SrPtCd4 in P-6m2 by r²SCAN -> magnetic moment 0.00 μB/atom
Co₂Ni₁₅Sc₂ in R3̄m by r²SCAN -> magnetic moment 0.59 μB/atom
LiLu₂Te₃ in Immm by r2SCAN+rVV10 -> magnetic moment 0.00 μB/atom
Al₂GaNi₂ in P3̄m1 by GGA-PBEsol -> magnetic moment 0.00 μB/atom
Ba₃Cu₄Sb₄ in C2/m by r²SCAN -> magnetic moment 0.00 μB/atom
PdSb₃Zr₂ in P4̄m2 by rev-vdW-DF2 -> magnetic moment 0.00 μB/atom
BeS₄Zn₃ in R3m by HSE06+D3 -> magnetic moment 0.00 μB/atom
AsMnNi₅ in P4/mmm by r²SCAN -> magnetic moment 0.71 μB/atom